Ba2AgGe3 (Fmmm) | r²SCAN | density of electronic states at εF 0.17 per eV per atom
Na3Th2PaTe6 (C2/m) | r2SCAN+rVV10 | magnetization M 0.00 μ_B/atom
ScNi3Zn2 (P6/mmm) | r²SCAN | average Bader charge of Sc 1.64 e | average Bader charge of Ni -0.47 e | average Bader charge of Zn -0.12 e
VPd6Sn (P4/mmm) | r²SCAN | elastic modulus c11 245 GPa | elastic modulus c12 138 GPa | elastic modulus c13 140 GPa | elastic modulus c33 240 GPa | elastic modulus c44 84.5 GPa | elastic modulus c66 86.3 GPa
ScCoNiZn (F-43m) | r²SCAN | average Bader charge of Sc 1.48 e | average Bader charge of Co -0.57 e | average Bader charge of Ni -0.78 e | average Bader charge of Zn -0.13 e
Fe5NiAl6 (Cmmm) | r²SCAN | magnetization M 0.24 μ_B/atom
YScMgCo (P4mm) | r²SCAN | magnetic moment at the Y site -0.10 μB | magnetic moment at the Sc site -0.16 μB | magnetic moment at the Mg site 0.06 μB | magnetic moment at the Co site 1.53 μB
ZrTi4Mn5 (P4/mmm) | r²SCAN | formation energy from the elements -0.10 eV per atom
Sr2Pd2Au (Immm) | r²SCAN | bulk modulus K 66 GPa
CaNi2O4 (P2/c) | r2SCAN+U | magnetization M 0.14 μ_B/atom
Ba2Nb2O7 (Cmc21) | r²SCAN | energy offset between the first and second valence bands 0.00 eV
Ru2GaP (P4/mmm) | r²SCAN | reflectivity for light of wavelength 450 nm 57 % | reflectivity for light of wavelength 550 nm 48 % | reflectivity for light of wavelength 633 nm 43 % | reflectivity for light of wavelength 650 nm 42 %
KZnB3O6 (P-1) | r²SCAN | elastic modulus c45 15.1 GPa | elastic modulus c46 -1.8 GPa | elastic modulus c56 -4.2 GPa
CmCH (C2/m) | r²SCAN | distance between nearest carbon atoms 1.32 Å | minimum Cm–H interatomic distance 2.30 Å
CaRh2Zn3 (P6/mmm) | r²SCAN | N_3d(EF) of Ca in states/(eV·Ca atom) 0.19 | N_4d(EF) of Rh in states/(eV·Rh atom) 0.55 | N_3d(EF) of Zn in states/(eV·Zn atom) 0.010
Sr2H3I (P-3m1) | HSE06 | computed direct band gap 3.59 eV | computed band-gap energy (incl. SOC) 3.00 eV | computed smallest same-k valence-to-conduction gap with SOC 3.59 eV
Ni9CuAl2 (P4/mmm) | r²SCAN | Im ε_inter at ħω = 0.5 eV 63 | Im ε_inter at ħω = 0.75 eV 67 | Im ε_inter at ħω = 1 eV 66 | Im ε_inter at ħω = 1.25 eV 40 | Im ε_inter at ħω = 1.5 eV 28 | Im ε_inter at ħω = 2 eV 20
Cs2Na2ZnAs2 (R-3m) | r2SCAN+rVV10 | average volume per atom 35.8 Å³/atom
Li3TiF8 (Cmcm) | r2SCAN shifted to the HSE06 gap | refractive index for 589 nm light polarised parallel to the a-axis 1.48 | refractive index nb at 589 nm 1.67 | RI at 589 nm (along c) 1.49
Lu2Sc3S6 (C2/m) | r²SCAN | formation energy from the elements -2.23 eV per atom
TiMn2B4 (Immm) | r²SCAN | elastic modulus c44 224 GPa | elastic modulus c55 226 GPa | elastic modulus c66 242 GPa
C30H34N8O8 (P-1) | r2SCAN+rVV10 | average Bader charge of C 0.39 e | average Bader charge of H 0.20 e | average Bader charge of O -1.25 e | average Bader charge of N -1.07 e
Sr2CrSnO6 (C2/m) | r2SCAN+U | electron m* (∥ b) 1.3 m0 | effective electron mass at 6° to the c direction 2.5 m0 | conduction-band effective mass 6° off the bc-plane normal 8.8 m0
Fe12O13 (P1) | r2SCAN+U | elastic modulus c24 12.8 GPa | elastic modulus c25 2.3 GPa | elastic modulus c26 -0.5 GPa | elastic modulus c34 -1.4 GPa | elastic modulus c35 7.0 GPa | elastic modulus c36 2.2 GPa